Computed values

Crystal & Symmetry & Case & Functional & Result \\
\hline
cesium magnesium fluoride & Pm-3m, cubic & n-type conduction & r²SCAN+SOC & 600 K Seebeck coefficient when doped to 1e+18 carriers per cubic centimeter -480 μV K⁻¹; 600 K Seebeck coefficient when doped to 1e+19 carriers per cubic centimeter -285 μV K⁻¹; 600 K Seebeck coefficient when doped to 1e+20 carriers per cubic centimeter -114 μV K⁻¹ \\
BaRuIrO6 & P312 & - & r2SCAN & magnetization M 0.00 Bohr magnetons per atom \\
Ag$_{2}$CrF$_{8}$ & P-1, triclinic & - & r2SCAN & ΔH$_{f}$ -1.92 eV atom⁻¹ \\
Bi$_{10}$Mo$_{3}$O$_{24}$ & C2, monoclinic & - & r2SCAN & highest lattice vibrational frequency 907 cm^-1; average phonon frequency 298 cm^-1; Debye temperature Θ$_{D}$ based on the mean phonon frequency ⟨ω⟩ 573 K; widest gap in the phonon density of states 115 cm^-1; ZPVE 55.5 meV per atom; c$_{v}$ at 298 K 0.271 J g⁻¹ K⁻¹ \\